DFT results

Task: estimate the r²SCAN+rVV10 result for Rh_4/CH3–Si(111) (one CH3 on each top-layer Si atom) (lowest flat-lying form) (remark: may include a change of the surface itself; an atom lies within the surface; the lowest form lies wholly beneath the top layer; the flat form isn't level).
Answer: shortest Rh-Rh distance within the cluster 2.79 Å, shortest distance to a surface Si atom 2.36 Å and adhesion energy against the free cluster frozen in this shape (positive if bound) 16.76 eV